| crystal | system | functional | remark | q$_{Bader}$(attacked P) [e] | leaving O Bader charge [e] |
|---|---|---|---|---|---|
| phosphosilicate glass with one P to eight Si (modelled as Si32P4O74) | reaction P-O + CH3OH → P-OCH3 + H-O of one molecule with one P-O bond, at one 1.56 Å bond picked as typical, with the attacked P bonded to 4 O, and the leaving O to 1 P and 1 Si at an angle of 144° to the bond, before the molecule comes | r²SCAN+rVV10 | the glass is a bond-switching model | 3.77 | -1.60 |